Compound  Method  Remark  log₁₀ of the desorption rate coefficient in s⁻¹ at 200 °C  log₁₀ of the desorption rate coefficient in s⁻¹ at 300 °C  log₁₀ of the desorption rate coefficient in s⁻¹ at 400 °C
N<sub>2</sub>H<sub>4</sub>(ads) on Mo(111)  detailed balance with unit sticking on optB88-vdW//rev-vdW-DF2  the same calculation in rev-vdW-DF2 missed its lab check on binding energies  2.0  4.6  6.3